DFT results

B<sub>7</sub>NP<sub>6</sub> (I-4m2) was studied in PET-OMAD-S (machine-learned potential), where its wavenumber of the lowest-lying optical phonon at the Brillouin zone centre (negative if imaginary) equals 101.9 cm-1.
Within MACE-MPA-0 (machine-learned potential), gamma-TiAl is found to have a wavenumber of the lowest-lying optical phonon at the Brillouin zone centre (negative if imaginary) of 267.6 cm-1.